{"formula": "rhombohedral MgCoNi₃O₈", "sg": "R-3m", "case": "+1.5% biaxial strain in the (11-20) plane", "xc": "PET-OMAD-S (machine-learned potential)", "energy relative to the unstrained cell [meV/atom]": 3.078, "mean in-plane stress, positive in tension [GPa]": 3.131}
{"formula": "monoclinic Sr₂YBiO₂Te₃", "sg": "Cm", "case": "+2.4% biaxial strain in the (001) plane", "xc": "PET-MAD-S 1.6 (machine-learned potential)", "energy relative to the unstrained cell [meV/atom]": 6.237, "mean in-plane stress, positive in tension [GPa]": 1.406}
{"formula": "monoclinic Mg₂Cd₃ZnO₆", "sg": "P2/m", "case": "-1% uniaxial strain along [010]", "xc": "SevenNet-l3i5 (machine-learned potential)", "energy relative to the unstrained cell [meV/atom]": 0.560, "uniaxial stress, positive in tension [GPa]": -1.479}
{"formula": "tetragonal germanium diselenide", "sg": "I-42d", "case": "-1% biaxial strain in the (110) plane", "xc": "DFT-PBEsol", "energy relative to the unstrained cell [meV/atom]": 0.601, "mean in-plane stress, positive in tension [GPa]": -0.359}
{"formula": "orthorhombic SrMgSi", "sg": "Pnma", "case": "+2% uniaxial strain along [100]", "xc": "DFT (r2SCAN)", "energy relative to the unstrained cell [meV/atom]": 2.923, "uniaxial stress, positive in tension [GPa]": 1.863}
{"formula": "monoclinic Cd₆SnS₃Se₄", "sg": "Cm", "case": "-2% biaxial strain in the (001) plane", "xc": "PET-OMAD-S (machine-learned potential)", "energy relative to the unstrained cell [meV/atom]": 5.987, "mean in-plane stress, positive in tension [GPa]": -2.282}
{"formula": "tetragonal Ti₃Au₅", "sg": "P4/mmm", "case": "+2.25% shear strain between [001] and [100]", "xc": "PET-OMat-S (machine-learned potential)", "energy relative to the unstrained cell [meV/atom]": 1.686, "shear stress [GPa]": 1.394}
{"formula": "tetragonal ordered Ge₀.₈₇₅Si₀.₁₂₅", "sg": "P-4m2", "case": "-1.6% biaxial strain in the (001) plane", "xc": "GFN1-xTB (tight binding)", "energy relative to the unstrained cell [meV/atom]": 4.240, "mean in-plane stress, positive in tension [GPa]": -1.772}
{"formula": "cubic KBaP", "sg": "F-43m", "case": "+1.2% biaxial strain in the (110) plane", "xc": "PET-MAD-S 1.6 (machine-learned potential)", "energy relative to the unstrained cell [meV/atom]": 1.390, "mean in-plane stress, positive in tension [GPa]": 0.508}
{"formula": "tetragonal Pb₂CdSSe₂", "sg": "I4mm", "case": "+1.6% biaxial strain in the (001) plane, other dimensions held", "xc": "PET-MAD-S 1.6 (machine-learned potential)", "energy relative to the unstrained cell [meV/atom]": 4.888, "mean in-plane stress, positive in tension [GPa]": 1.749}
{"formula": "cubic cadmium oxide", "sg": "Fm-3m", "case": "-4.5% uniaxial strain along [001], other dimensions held", "xc": "DFT (r2SCAN)", "energy relative to the unstrained cell [meV/atom]": 21.85, "uniaxial stress, positive in tension [GPa]": -13.07}
{"formula": "orthorhombic Tl₃GaAlSb₅", "sg": "Imm2", "case": "+1.6% biaxial strain in the (010) plane", "xc": "PET-OMat-S (machine-learned potential)", "energy relative to the unstrained cell [meV/atom]": 3.673, "mean in-plane stress, positive in tension [GPa]": 1.035}
{"formula": "rhombohedral ordered ScAs₀.₅Sb₀.₅", "sg": "R-3m", "case": "-0.75% biaxial strain in the (10-10) plane", "xc": "PET-OMAD-S (machine-learned potential)", "energy relative to the unstrained cell [meV/atom]": 0.972, "mean in-plane stress, positive in tension [GPa]": -0.922}
{"formula": "tetragonal Hg₄ZnSeTe₄", "sg": "I-4m2", "case": "+2% biaxial strain in the (001) plane, other dimensions held", "xc": "SOGGA", "energy relative to the unstrained cell [meV/atom]": 7.359, "mean in-plane stress, positive in tension [GPa]": 1.819}
{"formula": "PbTi3O7", "sg": "P21/m", "case": "-3% uniaxial strain along [010]", "xc": "DFT (r2SCAN)", "energy relative to the unstrained cell [meV/atom]": 8.127, "uniaxial stress, positive in tension [GPa]": -6.928}
{"formula": "Bi2GeO5", "sg": "Cmc21", "case": "-1.5% biaxial strain in the (001) plane", "xc": "MACE-MPA-0 (machine-learned potential)", "energy relative to the unstrained cell [meV/atom]": 3.551, "mean in-plane stress, positive in tension [GPa]": -2.551}
{"formula": "Ru3Pt2Ag", "sg": "Cm", "case": "+0.5% biaxial strain in the (001) plane", "xc": "PET-OMAD-S (machine-learned potential)", "energy relative to the unstrained cell [meV/atom]": 1.043, "mean in-plane stress, positive in tension [GPa]": 2.270}
{"formula": "tetragonal UAuSb₂", "sg": "P4/nmm", "case": "+1% biaxial strain in the (001) plane", "xc": "SevenNet-0 (machine-learned potential)", "energy relative to the unstrained cell [meV/atom]": 1.213, "mean in-plane stress, positive in tension [GPa]": 0.813}
{"formula": "triclinic magnesium pyrovanadate", "case": "+3% biaxial strain in the (001) plane", "xc": "DFT (r2SCAN)", "energy relative to the unstrained cell [meV/atom]": 10.37, "mean in-plane stress, positive in tension [GPa]": 3.908}
{"formula": "trigonal CaBi₂O₆", "sg": "P-31m", "case": "-0.5% biaxial strain in the (10-10) plane", "xc": "DFT-PBEsol", "energy relative to the unstrained cell [meV/atom]": 0.420, "mean in-plane stress, positive in tension [GPa]": -0.653}
{"formula": "cubic Ni₂GeS₄", "sg": "Fd-3m", "case": "+3% biaxial strain in the (001) plane, other dimensions held", "xc": "PET-OMat-S (machine-learned potential)", "energy relative to the unstrained cell [meV/atom]": 14.47, "mean in-plane stress, positive in tension [GPa]": 4.275}
{"formula": "rhombohedral ordered Sn₀.₆Si₀.₄", "sg": "R3m", "case": "+1.6% uniaxial strain along [11-20]", "xc": "DFT-PBEsol", "energy relative to the unstrained cell [meV/atom]": 1.877, "uniaxial stress, positive in tension [GPa]": 1.314}
{"formula": "C31H27NO", "sg": "P1", "case": "+1.2% biaxial strain in the (100) plane", "xc": "CHGNet 0.3.0+D3(BJ) (machine-learned potential)", "energy relative to the unstrained cell [meV/atom]": 0.059, "mean in-plane stress, positive in tension [GPa]": 0.084}
{"formula": "hexagonal CaAuSb", "sg": "P6₃mc", "case": "+2.4% biaxial strain in the (10-10) plane", "xc": "r2SCAN-L", "energy relative to the unstrained cell [meV/atom]": 5.667, "mean in-plane stress, positive in tension [GPa]": 1.631}
{"formula": "tetragonal KAlTe₂", "sg": "P4₂/m", "case": "+3% biaxial strain in the (001) plane", "xc": "MACE-MPA-0+D3(BJ) (machine-learned potential)", "energy relative to the unstrained cell [meV/atom]": 4.239, "mean in-plane stress, positive in tension [GPa]": 0.475}
{"formula": "rhombohedral GaBPAs", "sg": "R3m", "case": "+2.4% biaxial strain in the (0001) plane, other dimensions held", "xc": "DFT-PBEsol", "energy relative to the unstrained cell [meV/atom]": 13.58, "mean in-plane stress, positive in tension [GPa]": 5.413}
{"formula": "rhombohedral graphite (C)", "sg": "R-3m", "case": "+1.5% uniaxial strain along [11-20], other dimensions held", "xc": "optB88-vdW", "energy relative to the unstrained cell [meV/atom]": 6.122, "uniaxial stress, positive in tension [GPa]": 14.73}
{"formula": "tetragonal CdHgOTe", "sg": "P-4", "case": "-1.5% biaxial strain in the (001) plane", "xc": "DFT-PBEsol", "energy relative to the unstrained cell [meV/atom]": 1.108, "mean in-plane stress, positive in tension [GPa]": -0.457}
{"formula": "rhombohedral MgLa₂ZrO₆", "sg": "R-3", "case": "+1.5% biaxial strain in the (0001) plane", "xc": "MACE-MPA-0 (machine-learned potential)", "energy relative to the unstrained cell [meV/atom]": 6.078, "mean in-plane stress, positive in tension [GPa]": 4.742}
{"formula": "ZnTl3AsSe4", "sg": "P1", "case": "+1% biaxial strain in the (001) plane, other dimensions held", "xc": "CHGNet 0.3.0 (machine-learned potential)", "remark": "doubtful: it relaxed to a cell whose proportions differ from the given one's by over 8%", "energy relative to the unstrained cell [meV/atom]": 0.342, "mean in-plane stress, positive in tension [GPa]": 0.169}
{"formula": "triclinic C₆H₆N₄O₂", "sg": "P-1", "case": "-1% biaxial strain in the (100) plane", "xc": "r2SCAN+D3(BJ)", "energy relative to the unstrained cell [meV/atom]": 0.259, "mean in-plane stress, positive in tension [GPa]": -0.542}
{"formula": "tetragonal mercurous iodide", "sg": "I4/mmm", "case": "-3% biaxial strain in the (001) plane, other dimensions held", "xc": "vdW-DF-cx", "remark": "doubtful: it relaxed to a cell whose proportions differ from the given one's by over 8%", "energy relative to the unstrained cell [meV/atom]": 10.79, "mean in-plane stress, positive in tension [GPa]": -1.952}